*MoF5 → *MoF4 + *F on Mo(110) predosed with aluminum to 14.3 atoms nm⁻², lateral cell area: 1.12 nm²
functional: rev-vdW-DF2
remark: this method missed its lab check on clean surfaces' barriers
Ea,app (from the gas-phase reactant): -3.60 eV
ETS(covered) − ETS(clean), both relative to the gas phase: 0.30 eV

the reaction Ir(MeCp)(cod)* → Ir(cyclo[CCH2CH2CHCHCH2CH2CH])(MeCp)* + H* on Ir(111) precovered with 3.7 N per nm², 1.61 nm² cell, cod: 1,5-cyclooctadiene
functional: optB88-vdW//rev-vdW-DF2
remark: the same calculation in rev-vdW-DF2 missed its lab check on clean surfaces' barriers; any barrier to entering the layer is left out
Ea,app (from the gas-phase reactant): -0.78 eV

conversion of one adsorbed N2H4 to 2 adsorbed NH2 species on the rhodium (111) surface precovered by PF3 at an areal density of 3.0 per nm², lateral cell area: 1.01 nm²
functional: r2SCAN+rVV10//rev-vdW-DF2
remark: the same calculation in rev-vdW-DF2 missed its lab check on clean surfaces' barriers; any barrier to entering the layer is left out; the slab's lower magnetic state isn't used
Ea,app (from the gas-phase reactant): -1.39 eV

the reaction Al(CH3)3* → Al(CH3)2* + CH3* on Al-terminated Al3Ti(110) precovered with 3.6 CH3CH(CH3)O per nm², 1.4 nm² cell
functional: RPBE//rev-vdW-DF2
remark: the saddle has no imaginary mode on a rigid slab; the layer rearranges into a higher form than its reference, and a lower one may exist
Ea,app (from the gas-phase reactant): 2.15 eV

the reaction SiH3CH3* → SiH2CH3* + H* on Si-terminated TaSi2(10-12) precovered with 17.7 Ta per nm², 1.53 nm² cell
functional: r2SCAN+rVV10//rev-vdW-DF2
remark: the same calculation in rev-vdW-DF2 missed its lab check on clean surfaces' barriers; the layer has a lower arrangement that the search missed; further bonds break past the saddle
Ea,app (from the gas-phase reactant): -2.97 eV
ETS(covered) − ETS(clean), both relative to the gas phase: -2.13 eV

reaction TiCpCl3* → Ti(cyclo[CCHCHCHCH])Cl3* + H* on Si-terminated C54-TiSi2(111) precovered with 3.3 (Cp) per nm², lateral cell area: 1.82 nm²
functional: RPBE//rev-vdW-DF2
remark: a lower path may have been missed
Ea,app (from the gas-phase reactant): 3.38 eV

conversion of adsorbed N2H4 to adsorbed NH2NH plus adsorbed hydrogen on Ru(0001) covered beforehand by 2.0 TMM per nm², 1.02 nm² cell, tmm: trimethylenemethane
functional: rev-vdW-DF2
remark: this method missed its lab check on clean surfaces' barriers; any barrier to entering the layer is left out
Ea,app (from the gas-phase reactant): -0.62 eV

reaction Ru(tmm)(CO)3* → Ru(CH2C(CH)CH2)(CO)3* + H* on Al-terminated RuAl(100) precovered with 5.0 C2H5 per nm², 1.61 nm² cell, tmm: trimethylenemethane
functional: RPBE//rev-vdW-DF2
Ea,app (from the gas-phase reactant): 4.82 eV

the reaction Ni(iPr-amd)2* → Ni(CH3CH(CH3)NC(CH3)NC(CH3)CH3)(iPr-amd)* + H* on Al/Ni-terminated NiAl(110) precovered with 3.0 C2H5 per nm², 1.64 nm² cell, iPr-amd: N,N'-diisopropylacetamidinate
functional: RPBE//rev-vdW-DF2
Ea,app (from the gas-phase reactant): 3.01 eV

reaction Ni(tmeda)Cl2* → Ni(tmeda)Cl* + Cl* on Ni/Si-terminated NiSi(111) precovered with 2.6 H per nm², 1.54 nm² cell, tmeda: tetramethylethylenediamine
functional: r2SCAN+rVV10//rev-vdW-DF2
remark: the same calculation in rev-vdW-DF2 missed its lab check on clean surfaces' barriers; any barrier to entering the layer is left out; may be bound too weakly, as this method favours another spin
Ea,app (from the gas-phase reactant): -1.52 eV

reaction HF* → F* + H* on Si-terminated IrSi(011) (axes b < a < c) precovered with 10.2 F per nm², lateral cell area: 1.57 nm²
functional: optB88-vdW//rev-vdW-DF2
remark: the same calculation in rev-vdW-DF2 missed its lab check on clean surfaces' barriers; the layer has a lower arrangement that the search missed; the surface itself rearranges; counts from the reactant's rearranged layer; the search may have missed a lower arrangement of the layer; may include a further rebuilding of the surface
Ea,app (from the gas-phase reactant): 0.55 eV
ETS(covered) − ETS(clean), both relative to the gas phase: 0.66 eV

reaction TiCpCl3* → TiCpCl2* + Cl* on Al-terminated γ-TiAl(110) precovered with 7.3 CH3 per nm², lateral cell area: 1.37 nm²
functional: r2SCAN+rVV10//rev-vdW-DF2
remark: the same calculation in rev-vdW-DF2 missed its lab check on clean surfaces' barriers; the surface itself rearranges; the energy of spin polarization is rev-vdW-DF2's; counts from the reactant's rearranged layer; any barrier to entering the layer is left out; the slab's lower magnetic state isn't used
Ea,app (from the gas-phase reactant): 0.26 eV

Al(C2H5)3* dissociation to Al(C2H5)2* and C2H5* on the Al-terminated Al3Ta(110) surface at a precoverage of 5.7 Br nm⁻², lateral cell area: 1.4 nm²
functional: RPBE//rev-vdW-DF2
remark: the barrier may be far too high, as the path may not begin at the reactant's lowest pose; the layer rearranges into a higher form than its reference, and a lower one may exist; any barrier to entering the layer is left out; only an estimate, as no saddle converged
Ea,app (from the gas-phase reactant): 0.46 eV

reaction RhCl3* → RhCl2* + Cl* on Si-terminated MnP-type RhSi(011) (axes b < a < c) precovered with 7.6 Cl per nm², lateral cell area: 1.58 nm²
functional: RPBE//rev-vdW-DF2
remark: the layer rearranges into a higher form than its reference, and a lower one may exist; any barrier to entering the layer is left out
Ea,app (from the gas-phase reactant): 0.48 eV

SiHCl3(ads) → SiCl3(ads) + H(ads) over EtCp-precovered (1.9 per nm²) Co/Si-terminated CoSi(100), lateral cell area: 1.56 nm²
functional: optB88-vdW//rev-vdW-DF2
remark: the same calculation in rev-vdW-DF2 missed its lab check on clean surfaces' barriers; any barrier to entering the layer is left out
Ea,app (from the gas-phase reactant): -0.20 eV

the reaction Si3H8* → SiH3SiHSiH3* + H* on Si-terminated PtSi(011) (axes b < a < c) precovered with 4.4 PF3 per nm², 1.58 nm² cell
functional: RPBE//rev-vdW-DF2
remark: the layer has a lower arrangement that the search missed; the search may have missed a lower arrangement of the layer
Ea,app (from the gas-phase reactant): 1.36 eV
ETS(covered) − ETS(clean), both relative to the gas phase: 0.88 eV

the reaction Cu(hfac)2* → Cu(hfac)* + hfac* on Al-terminated θ-CuAl2(001) precovered with 1.6 CH3CH(CH2)CH3 per nm², 1.83 nm² cell, hfac: hexafluoroacetylacetonate
functional: rev-vdW-DF2
remark: this method missed its lab check on clean surfaces' barriers; the layer has a lower arrangement that the search missed; the saddle has no imaginary mode on a rigid slab; the surface itself rearranges
Ea,app (from the gas-phase reactant): -6.05 eV
ETS(covered) − ETS(clean), both relative to the gas phase: -0.25 eV

reaction CO2* → CO* + O* on Si-terminated Mo3Si(110) precovered with 17.0 O per nm², lateral cell area: 1.35 nm²
functional: RPBE//rev-vdW-DF2
remark: the layer has a lower arrangement that the search missed; the surface itself rearranges; counts from the reactant's rearranged layer; the top may be too high, as its layer is in a higher form than the reactant's; the search may have missed a lower arrangement of the layer; may include a further rebuilding of the surface
Ea,app (from the gas-phase reactant): 2.33 eV

the reaction Co(CH2CHCH2)(CO)3* → Co(CO)3* + CH2CHCH2* on Si-terminated CoSi2(111) precovered with 6.1 I per nm², 1.49 nm² cell
functional: RPBE//rev-vdW-DF2
remark: the barrier may be far too high, as the path may not begin at the reactant's lowest pose; the layer rearranges into a higher form than its reference, and a lower one may exist; the search may have missed a lower arrangement of the layer; a lower path may have been missed
Ea,app (from the gas-phase reactant): 3.60 eV

elementary step SiH(CH3)3* + * → Si(CH3)3* + H* on Pt(111)
functional: RPBE//rev-vdW-DF2
remark: the path may rise further; it probably has a faster way to split; only an estimate, as no saddle converged
Ea,app (from the gas-phase reactant): 1.01 eV

reaction Al(N(CH3)2)3* → Al(N(CH3)2)2* + N(CH3)2* on Al/Sc-terminated Al3Sc(111) precovered with 3.4 N(CH3)2 per nm², lateral cell area: 2.03 nm²
functional: optB88-vdW//rev-vdW-DF2
remark: the same calculation in rev-vdW-DF2 missed its lab check on clean surfaces' barriers; the layer rearranges into a higher form than its reference, and a lower one may exist; any barrier to entering the layer is left out
Ea,app (from the gas-phase reactant): -0.23 eV

the reaction SiHCl3* → SiCl3* + H* on Si-terminated tetragonal MoSi2(112) precovered with 5.6 I per nm², 1.24 nm² cell
functional: r2SCAN+rVV10//rev-vdW-DF2
remark: the same calculation in rev-vdW-DF2 missed its lab check on clean surfaces' barriers; the barrier may be too high, as the path starts above the reactants' lowest state; the surface itself rearranges; the layer rearranges into a higher form than its reference, and a lower one may exist; the search may have missed a lower arrangement of the layer
Ea,app (from the gas-phase reactant): 1.88 eV
ETS(covered) − ETS(clean), both relative to the gas phase: 1.70 eV

RuO4* → RuO3* + O* on Ru/Si-terminated RuSi(110) (CsCl-type) with 6.2 Cl per nm² already adsorbed, lateral cell area: 0.97 nm²
functional: r2SCAN+rVV10//rev-vdW-DF2
remark: the same calculation in rev-vdW-DF2 missed its lab check on clean surfaces' barriers; the saddle has no imaginary mode on a rigid slab; the surface itself rearranges; the layer rearranges into a higher form than its reference, and a lower one may exist; the search may have missed a lower arrangement of the layer
Ea,app (from the gas-phase reactant): -4.50 eV
ETS(covered) − ETS(clean), both relative to the gas phase: 0.05 eV

dissociation step Co(CO)4(ad) → Co(CO)3(ad) + CO(ad) on Al/Co-terminated CoAl(110) precovered with 17.6 × 10¹⁴ Co atoms/cm², lateral cell area: 0.91 nm²
functional: rev-vdW-DF2
remark: this method missed its lab check on clean surfaces' barriers
Ea,app (from the gas-phase reactant): -4.07 eV